Task: estimate the r²SCAN+rVV10 result for CaMgP2Se6 in #146.
Answer: static dielectric constant 8.0

Task: estimate the r²SCAN+D4 result for AtO3H in #19.
Answer: density 7.83 g/cm³ and energy above competing phases 5 meV/atom

Task: estimate the r²SCAN, static, by perturbation theory result for Te2O5 in P21.
Answer: largest static d for like polarisations 26.77 pm/V and powder-averaged static d 15.21 pm/V

Q: What does DD-r²SCANH give for beryllium vanadium oxide (BeV2O6) in #5?
A: The calculated band gap is 6.13 eV.

Task: estimate the r2SCAN meta-GGA result for TaSbO4 in #9.
Answer: density 7.42 g/cm³, energy above competing phases 5 meV/atom and cohesive energy 6.06 eV/atom
When TaSbO4 (stibiotantalite, Pna21) is measured, the density is 7.53 g/cm³ (calculated from X-ray cell).

Task: estimate the phonons alone in r²SCAN, at 300 K result for ScBH in #166.
Answer: mean free path of electrons at 300 K in r2SCAN 8.1 nm

Task: estimate the r²SCAN, for the best-conducting or the mean polarisation result for intermetallic HfRh2Zn in #225 (remark: above a zero of ε1 at 0.42 eV that is too damped to count).
Answer: energy of the lowest plasmon for the best-conducting or the mean polarisation 15.00 eV

Q: What does r2SCAN meta-GGA give for Zr2B2N in #166?
A: The formation energy is -1.37 eV per atom.